Simulation summary

PBEsol gives tetragonal strontium tungsten oxide an area-weighted mean surface energy from the Wulff construction of 0.56 J/m², an area fraction of the dominant facet family in the Wulff shape of 43 %, an equilibrium morphology flatness of 1.22, a particle elongation (Gibbs–Wulff construction) of 1, an equilibrium crystal shape (ECS) sphericity Ψ of 0.932 and a 5 nm particle formation energy of -2.648 eV/atom.

r²SCAN+U predicts that SrCoGe2O6 in C2/c has a V/N of 12.6 Å³/atom.